Calculated properties

Crystal & System & Theory & Remark & log10 of the first-order rate constant for desorption of the gaseous product in s⁻¹ at 250 °C \\
\hline
amorphous SiO2 with 4.1 OH/nm² & reaction [C2H2N3]* + Ru(tmm)(CO)3 → [C2H2N3]Ru(tmm)(CO)2* + CO (Ru(tmm)(CO)3 = tricarbonyl(trimethylenemethane)ruthenium) at a full inhibitor layer of 1,2,4-triazole (bound by triazole + OH* → C2H2N3* + H2O; 3.4 per nm²), less one molecule per cell,, 1.45 nm² surface unit cell, gas-phase pressure of 10 Pa & transition-state theory on optB88-vdW//r2SCAN+rVV10 & not checked against measurements; one patch of a glass that a learned potential made; the slab has a lower form; with estimated vibrations & 12.5 \\